Calculated properties

compound, space group, method, result
bismuth zinc zirconium oxide (Bi₂ZnZrO₆), No. 146, r2SCAN+rVV10, calculated E_g (direct) 3.61 eV
Be₃SiB₂, No. 137, HSE06 hybrid DFT, calculated E_g (direct) 0.35 eV
bismuth cobalt oxide (Bi₂Co₂O₅), No. 30, r2SCAN+U+rVV10, calculated E_g (direct) 2.64 eV
delafossite CuFeO₂, -, r2SCAN+U+rVV10, calculated E_g (direct) 1.51 eV
zinc hafnium nitride (Zn₄HfN₄), No. 15, r2SCAN meta-GGA, calculated E_g (direct) 1.40 eV
calcium zirconium oxide (Ca₃ZrO₅), No. 6, r2SCAN meta-GGA, calculated E_g (direct) 3.88 eV
TlCuFe2Se2S2, Ccc2, HSE06 hybrid DFT, calculated E_g (direct) 1.95 eV; calculated E_gap with SO coupling 1.74 eV
barium silver manganese oxide (BaAg₂MnO₆), No. 2, r2SCAN meta-GGA, calculated E_g (direct) 0.83 eV